Ca2Si3 in Immm, #71 | SOGGA | ΔEf: -0.42 eV per atom
BiTeO in I4/mmm, #139 | r2SCAN+D4 | ΔEf: -0.74 eV per atom
CuBTeSe in Cc, #9 | SevenNet-l3i5 (machine-learned potential) | ΔEf: 0.03 eV per atom
MgPd2Al in Fm-3m | r2SCAN-L | ΔEf: -0.78 eV per atom
Y4SbS3 in I4/mmm, #139 | BEEF-vdW | ΔEf: -1.74 eV per atom
Zr3Ni2Ga in P4/mmm | PET-OMat-S (machine-learned potential) | ΔEf: -0.41 eV per atom
YPdGa6 in P4/mmm, #123 | r2SCAN | ΔEf: -0.47 eV per atom
SrAg2Se2 in I4/mmm | PBEsol | ΔEf: -0.81 eV per atom
TiSiO4 (titanium orthosilicate) in Cmmm, #65 | PBEsol | ΔEf: -2.93 eV per atom
Y5Ge2O12 in C2/m, #12 | PBEsol | ΔEf: -2.99 eV per atom
KBaTi2O6 in Pmm2, #25 | r2SCAN | ΔEf: -2.93 eV per atom
L12 ZrPt3 | revTPSS | ΔEf: -1.04 eV per atom [experiment: ZrPt3 (P63/mmc): formation enthalpy = -552 kJ/mol (298 K)]
BeCu2I4 in I-42m | TM | ΔEf: -0.42 eV per atom
CsLiS in R-3m | PET-OMAD-S (machine-learned potential) | ΔEf: -1.08 eV per atom
NbRhNi in P6_3/mmc, #194 | RPA@r2SCAN (remark: doubtful: it includes the strain energy of another functional's geometry) | ΔEf: -0.34 eV per atom
K3VSe4 in I-43m, #217 | PET-OMat-S (machine-learned potential) | ΔEf: -1.03 eV per atom
GeSi2 in P3m1, #156 | LDA | ΔEf: 0.01 eV per atom
Hf2NbN3 in Immm, #71 | PBEsol | ΔEf: -1.66 eV per atom
BaMgAu2Sn in I-4m2 | HSE06 | ΔEf: -0.63 eV per atom
In2Al5Sb7 in I-4m2 | PET-OMat-S+D3(BJ) (machine-learned potential) | ΔEf: -0.04 eV per atom
Ta4P4TeSe3 in C2, #5 | r2SCAN | ΔEf: -0.67 eV per atom
YSc3Cu4 in P4/mmm, #123 | r2SCAN+rVV10 (remark: doubtful: it includes the strain energy of another functional's geometry) | ΔEf: -0.25 eV per atom
Li2Mg2AsP in P-4m2, #115, (1+1) SL | PBEsol | ΔEf: -0.75 eV per atom
InGa5Te4 in Cm, #8 | LDA | ΔEf: -0.18 eV per atom
Mo2Si3C5 in R3m, #160 | PET-OMAD-S (machine-learned potential) | ΔEf: 0.10 eV per atom
HfNb3N4 in I4/mmm, #139 | MACE-MPA-0 (machine-learned potential) | ΔEf: -1.15 eV per atom
PdTeSe4 in P2/m, #10 | PET-OMAD-S (machine-learned potential) | ΔEf: -0.16 eV per atom
MgLa2HfO6 in R-3 | HSE06 | ΔEf: -3.44 eV per atom
Ti5Ir in P4/mmm | vdW-DF3-opt2 | ΔEf: -0.32 eV per atom
MgGa2Se4 in R-3m | r2SCAN+rVV10 (remark: doubtful: it includes the strain energy of another functional's geometry) | ΔEf: -0.91 eV per atom
Ga3B2Bi5 in I-4m2, #119 | PET-OMAD-S (machine-learned potential) | ΔEf: 0.44 eV per atom
BeCd3SeTe3 in Pmm2, #25 | PBEsol | ΔEf: -0.38 eV per atom